DFT results

Q: What does GFN1-xTB (tight binding) give for cubic ordered Si0.625Ge0.375 (space group P-43m, no. 215) (at 2 GPa)?
A: The volume per atom is 22.3 Å³ per atom.

Task: estimate the r2SCAN+D3(BJ) result for monoclinic TaMo3S5Te3 (space group Pm, no. 6) (+1.6% uniaxial strain along [100]).
Answer: density of states within about 0.4 eV of the Fermi energy 0.281 states/eV per atom

Task: estimate the PBE result for tetragonal InBP2 (space group P-4m2, no. 115).
Answer: cell parameter a 3.595 Å, c lattice constant 5.589 Å, density 4.313 g/cc, average nearest-neighbor distance 2.188 Å, shortest In nearest-neighbour distance 2.502 Å and first-shell In bond distance (max.) 2.502 Å

Q: What does PBEsol give for CrB-type HfAl?
A: The density of states within about 0.2 eV of the Fermi energy is 0.552 states/eV per atom and the mean carrier speed at the Fermi energy is 4.907 10⁵ m/s.

Q: What does rVV10 give for orthorhombic Sn2AsBr (space group Amm2, no. 38) (at 2 GPa)?
A: The cell parameter a is 4.253 Å, the b lattice parameter is 4.349 Å, the c lattice constant is 11.91 Å, the density is 5.914 g/cc, the average nearest-neighbor distance is 2.855 Å and the shortest Sn nearest-neighbour distance is 2.654 Å.

Task: estimate the PBE+D3 result for PbSi4C5 (space group R3m) (remark: doubtful: the gap is so narrow that the bands may be inverted).
Answer: electron effective mass m* 0.30 mₑ

Task: estimate the PET-MAD-S 1.6 (machine-learned potential) result for monoclinic ordered Sn0.875Si0.125 (space group Cm, no. 8) (+0.75% biaxial strain in the (001) plane).
Answer: E_strained − E_unstrained 0.957 meV per atom and half-trace of the in-plane stress tensor (compression negative) 0.593 GPa

In experiments on unstrained ZnO (wurtzite, P63mc), the electron mass is 0.29 m_e (polaron mass, cyclotron resonance).
Q: What does PBEsol give for ZnO (on the lattice of MgO)?
A: The electron effective mass m* is 0.14 mₑ.